With optB88-vdW//rev-vdW-DF2, we obtain for the reaction Al(CH3)3F* → Al(CH3)3* + F* on Al/Ru-terminated RuAl(110) (remark: the same calculation in rev-vdW-DF2 missed its lab check; a bond is so stretched that an adsorbate may be little more than its pieces; only an estimate, as no saddle converged) an ETS − EIS, with the adsorbed reactant as initial state of 0.23 eV. Calculations on a Ga atom (bonded to 5 O; 3.94 Å from the defect) at an O vacancy holding one H (charge +1; as H on metal; the missing O was bonded to 2 In and 1 Ga; nearest metals Ga at 1.9 Å, In at 2.7 Å, Ga at 3.0 Å, Ga at 3.2 Å and In at 3.2 Å) in a-InGaO (In:Ga = 1:2) with DFT (r2SCAN) (remark: such values missed their lab check; a learned potential made the glass) yield a ⁷¹Ga QCC (C_Q) of 16.8 MHz and a quadrupolar asymmetry of 0.36. Calculations on an In atom (with a share of the trapped electrons; neighbours O at 2.10, 2.17 and 2.23 Å; nearest metal Zn at 2.71 Å; 3.84 Å from the defect) at interstitial H (charge -1; as a hydroxyl; nearest metals Zn at 2.4 Å, Zn at 2.4 Å, Zn at 2.5 Å, In at 2.5 Å and In at 3.1 Å) in a-InZnO (In:Zn = 5:1) with DFT (r2SCAN) (remark: such values missed their lab check, which had only other elements; a learned potential made the glass; metals trap two of the electrons, and in HSE06 such forms are almost never as stable as charge +1; includes a lasting rearrangement of the glass) yield a C_Q (e²qQ/h) of ¹¹⁵In of -328 MHz and a quadrupolar asymmetry of 0.50. With rev-vdW-DF2, we obtain for SiH2Cl adsorbed on Ni-terminated δ-Ni2Si(100) (axes b < a < c) precovered with 5.7 CO per nm² (1.05 nm² cell) (remark: the layer rearranges into a higher form than its reference, and a lower one may exist) a shortest adsorbate-to-substrate Si–Ni bond distance of 2.27 angstrom, a shortest adsorbate-to-substrate H–Ni bond distance of 1.60 angstrom, a maximum Si-H bond length within the adsorbate of 1.69 angstrom and a d_Si–Cl of the adsorbed species of 2.08 angstrom. Calculations on an O atom (bonded to 3 Ga and 1 Zn; to 3 Ga without the defect; 3.27 Å from the defect) at interstitial H (charge +1; as a hydroxyl; nearest metals Zn at 2.5 Å, Ga at 2.5 Å, Zn at 2.5 Å, Zn at 2.6 Å and Ga at 2.8 Å) in a-GaZnO (Ga:Zn = 1:1) with HSE06 on r2SCAN geometries (remark: such values missed their lab check; a learned potential made the glass; includes a lasting rearrangement of the glass; the sign means little, as η is near 1) yield a C_Q (e²qQ/h) of ¹⁷O of -3.44 MHz. Calculations on the reaction OH* + HCOOH → O2CH* + H2O (surface group's replacement) on anatase TiO₂(001) with a terminal hydroxyl coverage of 4.7 OH/nm² (1.28 nm² cell) with ωB97M-V//r2SCAN+rVV10 (remark: not checked against measurements) yield an adsorption energy before reaction (negative if bound) of -0.78 eV, a ΔE_rxn from the separated reactants to the separated products of -0.06 eV, a ΔE_rxn from the separated reactants to the adsorbed products, prior to desorption of -0.60 eV and a desorption energy of the gas-phase product of 0.54 eV. With ωB97M-V/SMD//B3LYP-D4, we obtain for Si-O bond breaking by H₂O₂(aq), without O-O scission, in SiO₂ modeled as a SiF₃-OSiH₃ cluster (3 further explicit waters, etchant at 1 mol/L, an alternative to the lowest path found, associative path) (remark: this method missed its lab check) a Δ‡G at 25 °C (greatest increase from the reactants or any preceding local minimum) of 62.8 kJ mol⁻¹. With harmonic transition-state theory on rev-vdW-DF2, we obtain for the reaction AlH3(N(CH3)3)* → AlH3* + N(CH3)3* on Mo(110) precovered with 5.3 I per nm² (1.12 nm² cell) (remark: this method missed its lab check on clean surfaces' barriers; it may split as it lands; the layer rearranges into a higher form than its reference, and a lower one may exist; no saddle, and the path may rise further; may be too fast, as any rise to the separated fragments isn't counted) a decadic logarithm of the forward rate coefficient in s⁻¹ at 200 °C of -1.6, a decadic logarithm of the forward rate coefficient in s⁻¹ at 300 °C of 1.2 and a decadic logarithm of the forward rate coefficient in s⁻¹ at 400 °C of 3.2. Calculations on the reaction H2* + Cl* → HCl* + H* on Si/Ti-terminated Ti5Si3(0001) with r2SCAN+rVV10//rev-vdW-DF2 (remark: not checked against measurements; run without spin, with rev-vdW-DF2's change with spin added; the program warned about an electronic state) yield a ΔE_rxn (species adsorbed separately) of 1.40 eV. Calculations on a defect pair of Be at the Ga position and In at the Ga position in beta-Ga₂O₃ in C2/m (charge +1, spin 1, on the Ga site with 4 O at a mean 1.84 Å and the Ga site with 6 O at a mean 2.00 Å, about C1 symmetry, nucleus: Ga with 6 O at 1.91 to 2.16 Å, 2.16 Å from the atom with the most spin) with PBEsol on HSE06 geometries yield a ⁶⁹Ga quadrupole coupling constant of 17.7 MHz and a net spin within the atom's Voronoi cell of -0.006 electrons. Calculations on an Ag atom occupying an W site in amorphous W₆₄B₂₀N₁₆ (mean over sites) with DFT (r2SCAN) (remark: not checked against measurements; a learned potential made the glass; only 2 sites gave a value; sites were chosen for an easy hop of the host's atom) yield an Eb(solute–V_W), neighbouring pair, positive for attraction of 0.84 eV, an activation barrier for a jump into an adjacent vacant W site of 0.21 eV and a vacancy-mechanism activation energy referenced to W self-diffusion, ΔEm − Eb with Eb positive for attraction of -1.52 eV. With r2SCAN+rVV10//rev-vdW-DF2, we obtain for the reaction Pt(CH3)3(Cp)* → Pt(CH3)3* + (Cp)* on Pt(111) (remark: this method puts whole depositions too far uphill) a ΔE_rxn (species adsorbed separately) of -2.70 eV. Calculations on the reaction 2 Ni(PF3)4(g) + 3 Al(CH3)3(g) → Ni2Al3(s) + 8 PF3(g) + 9/2 C2H6(g) with rev-vdW-DF2 (remark: this method missed its lab check, putting depositions too far uphill) yield an electronic reaction energy ΔEr of -2.12 eV, a free energy change of the reaction at 200 °C, 1 bar of each gas of -6.68 eV, a free energy change of the reaction at 300 °C, 1 bar of each gas of -7.60 eV and a free energy change of the reaction at 400 °C, 1 bar of each gas of -8.47 eV. With r2SCAN-D4/SMD//B3LYP-D4, we obtain for the scission of the B–O bond in the borosilicate glass model cluster BF₂-OSi(OH)₃ by aqueous H₂PO₄⁻ (3 further explicit waters, etchant at 1 mol/L, an alternative to the lowest path found, associative path) (remark: this method missed its lab check; rough, as a constrained structure stands in for a saddle) a Δ‡G at 25 °C (greatest increase from the reactants or any preceding local minimum) of 72.8 kJ mol⁻¹. Calculations on an O atom (bonded to 3 Ga; 2.77 Å from the defect) at interstitial H (charge -1; as H on metal; nearest metals Ga at 1.6 Å, Zn at 1.9 Å, Ga at 3.0 Å, Ga at 3.2 Å and Ga at 3.2 Å) in a-GaZnO (Ga:Zn = 5:1) with LAK on r2SCAN geometries (remark: such values missed their lab check; a learned potential made the glass; usually not the lowest form at this charge) yield a C_Q (e²qQ/h) of ¹⁷O of 4.19 MHz. With HSE06 on r2SCAN geometries, we obtain for InAlP₂:Sn (P-4m2, 12.5% of In sites, [Sn] = 1.4×10²¹ cm⁻³) (ordered alloy, periodic array of neutral dopants, at the undoped r2SCAN lattice, no spin-orbit coupling) (remark: this method missed its lab check) a free-carrier optical mass for light polarised along c (rigid-band host, equal electron concentration) of 0.365 m0 and a Drude effective mass transverse to the c axis of the dopant-free host with the same number of electrons in rigid bands of 0.487 m0. Calculations on the gas-phase dissociation TeMe(NEt2)⁺ → TeMe + NEt2⁺ (rearranged) with ωB97M-V//ωB97X-D3(BJ) (remark: not checked against measurements; the ion is at best metastable) yield a reaction energy for dissociation at 0 K of -0.28 eV. With DFT (r2SCAN), we obtain for an In atom (bonded to 5 O and 1 H; to 6 O without the defect; 2.26 Å from the defect) at an O vacancy holding one H (charge -1; as H on metal; the missing O was bonded to 3 In and 1 Zn; nearest metals In at 1.8 Å, In at 2.3 Å, Zn at 2.7 Å, In at 3.7 Å and In at 3.8 Å) in amorphous In-Zn oxide (In:Zn = 2:1) (remark: such values missed their lab check, which had only other elements; a learned potential made the glass; it may ionize in a larger cell; metals trap two of the electrons, and in HSE06 such forms are almost never as stable as charge +1) a C_Q (e²qQ/h) of ¹¹⁵In of 239 MHz and a quadrupolar asymmetry of 0.81. Calculations on a stack of α-In2Se3-type In2S3 (fourfold side down), α-In2Se3-type In2S3 (fourfold side up) and α-In2Se3-type In2S3 (fourfold side down) (bottom to top) in AbBcA BcAaB AbBcA stacking (sites lettered from the bottom, anions in capitals) with rev-vdW-DF2 (remark: not checked against measurements; this method probably binds layers somewhat too strongly) yield an interlayer binding energy Eb per interface of 16.25 meV/Å^2. With harmonic transition-state theory on RPBE//rev-vdW-DF2, we obtain for Hf(NH)F₄* dissociation to Hf(NH)F₃* + F* on the HfN(100) surface exposing both Hf and N a decadic logarithm of the forward rate coefficient in s⁻¹ at 200 °C of -0.4, a decadic logarithm of the forward rate coefficient in s⁻¹ at 300 °C of 1.9, a decadic logarithm of the forward rate coefficient in s⁻¹ at 400 °C of 3.6 and a log₁₀(k_−1/s⁻¹), reverse step, per site with θ = 1 for each reacting adsorbate, T = 300 °C of 6.5. Calculations on a ferroelectric Pca2_1 HfO₂(001) film sandwiched between Ti-terminated TiN(111) electrodes under short-circuit conditions (8 cation planes thick, rock-salt TiN strained to fit the film, abrupt single-domain model, polarization counted from cubic fluorite, with 1/2 F added for each outermost cation at its top interface, polarized away from the top interface, at the interface that the polarization points away from) with r2SCAN+rVV10 (remark: not checked against measurements) yield an area-normalised count of contacts from film oxygen to electrode titanium of 21.7 per nm², a shortest O(film)–Ti(electrode) distance of 2.01 angstrom, a mean interfacial bond length between film O and electrode Ti of 2.17 angstrom, an area-normalised count of contacts from film fluorine to electrode titanium of 3.8 per nm², a shortest F(film)–Ti(electrode) distance of 2.03 angstrom and a mean interfacial bond length between film F and electrode Ti of 2.08 angstrom. Calculations on polar orthorhombic (Pca21) HfO2 with La on 6.25% of the cation sites and compensating vacancies on 1.56% of the O sites ((111) film at -1% biaxial strain, one quasi-random Hf30La2O63 cell, uniform polarization reversal with oxygen crossing the cation planes, through Pbcm) with r2SCAN+rVV10 yield a saddle-point volume per cation site of 32.91 Å³ and a computed VBM–CBM gap (at the transition state) of 3.92 eV. Calculations on ZrCp(NMe2)3 adsorbed on fluorinated rutile SnO2(110), with 4.7 terminal F and 4.7 bridging F per nm² (coverage 0.78 per nm², intact) with rev-vdW-DF2//r2SCAN+rVV10 (remark: not checked against measurements; the gap nearly closes, so it's sensitive to the cell and method; a lower structure may have been missed; depends on the slab's thickness; at best metastable, as a reacted form is lower in r2SCAN+rVV10) yield an adsorption energy E_ads (negative = exothermic) of -2.20 eV. With DFT (r2SCAN), we obtain for Bi at the Mg position in cubic ordered Mg₀.₂₅Zn₀.₇₅Se in P4̄3m (an ordered alloy) (remark: this charge state isn't settled) a Bader charge on Bi for defect charge state q = +2 of 1.11 e. Calculations on the reaction O-SiH2(NEt2)* + N2H4 → O-SiH2(NHNH2)* + HNEt2 (co-reactant's ligand exchange; following O-H* + SiH2(NEt2)2 → O-SiH2(NEt2)* + HNEt2; the grafted Si is bonded to one O of the surface) on hydroxylated α-cristobalite SiO₂(101) (single silanols, 4.9 OH/nm²) (1.63 nm² cell) with r2SCAN+rVV10 yield a vacuum-referenced highest occupied level of the unreacted slab of -6.24 eV, a lowest unoccupied energy level of the starting slab with respect to vacuum of -1.05 eV, an energy of the slab's highest occupied state with respect to vacuum after reaction and desorption of any gaseous byproduct of -7.02 eV and a slab LUMO energy relative to vacuum after the reaction step (any gaseous product removed) of -0.93 eV. With RPBE on r2SCAN geometries, we obtain for vacancy-mediated Mg diffusion in hexagonal TiB₂ in P6/mmm (on Ti's site, paired with a vacancy of Ti, rich limits set by the pure elements or spontaneous vacancies, ignoring other compounds) (remark: the same calculation in r2SCAN missed its lab check; may not be converged with the cell's size; diffusion in real samples may be far faster) an activation energy for diffusion including vacancy formation in the titanium-rich limit of 10.52 eV and an activation energy for diffusion including vacancy formation in the boron-rich limit of 7.42 eV. Calculations on the surface reaction CHOH* → HCO* + H* over θ-CuAl₂(101) (Al/Cu termination) with rev-vdW-DF2 (remark: not checked against measurements; the surface itself rearranges) yield a ΔE_rxn (species adsorbed separately) of -0.54 eV. Calculations on Bi on Nb's site in ferroelectric LiNbO3 in R3c with G₀W₀@r2SCAN + r2SCAN relaxation energies (remark: spin-orbit coupling matters here, and is left out; the host's gap is unsure; not converged with the cell's size; not checked against measurements) yield a (2-/0) charge transition level above the VBM of 2.84 eV. Calculations on the Si–N bond-breaking reaction between H₃PO₄ and SiF₃-N(SiH₃)₂ (silicon nitride in the cluster approximation) under aqueous conditions (1 further explicit water, etchant at 1 mol/L, associative path) with ωB97M-V/C-PCM//B3LYP-D4 (remark: this method missed its lab check; the change with temperature is unreliable; ωB97M-V's Si-N barriers are far below those from measured etch rates) yield a log10 of the per-bond transition state theory rate in s⁻¹ at 80 °C in 1 M etchant of 4.2 and a log10 of the per-bond transition state theory rate in s⁻¹ at 160 °C in 1 M etchant of 3.8. Calculations on B at the O position in wurtzite BeO (charge -3, no free-carrier scattering, 1e20 defects/cm³, averaged over directions) with HSE06 (partly with r2SCAN force constants) + T-matrix and Boltzmann transport (remark: the same calculation in r2SCAN missed its lab check on dopants that give free carriers; the defect's scattering is probably a little low) yield a κL (300 K, boundary MFP 20 nm) of 36.6 W m⁻¹ K⁻¹, a κL (300 K, boundary MFP 100 nm) of 69.0 W m⁻¹ K⁻¹ and a κL (300 K, boundary MFP 1000 nm) of 109 W m⁻¹ K⁻¹. With DFT (r2SCAN), we obtain for an O atom (bonded to 3 In and 1 Ga; to 2 In and 1 Ga without the defect; 2.67 Å from the defect) at an O vacancy with one H 3.9 Å away (charge -1; as H on metal; the missing O was bonded to 1 In and 2 Ga; the metals nearest to the vacant site are In at 1.4 Å, Ga at 1.7 Å, Zn at 2.2 Å, Ga at 2.8 Å and Zn at 3.6 Å) in amorphous mixed oxide of indium, gallium and zinc in the atomic proportions 1:2:1 (remark: not checked against measurements; a learned potential made the glass; metals trap two of the electrons, and in HSE06 such forms are almost never as stable as charge +1; without the cell's charged background, about 0.2 eV higher per unit of positive charge; with the core hole its sign may differ) an initial-state ΔBE(O 1s) vs. the O mean in the defect-free film of 0.20 eV and an initial-state chemical shift of the O 1s XPS binding energy from the same atom's defect-free value of 0.45 eV. With DFT (r2SCAN), we obtain for an O vacancy near the Al₂O₃/In-terminated InP(001) interface (5.8 Å into the amorphous Al2O3 from interface 2, the lower cation-terminated (001) face of InP against Al2O3, at a site bonded to 3 Al, Fermi level at the VBM of InP, against O2 molecules) (remark: one site in one model; not checked against measurements) a formation energy (q = +1) of 5.64 eV and a formation energy (q = 0) of 6.58 eV.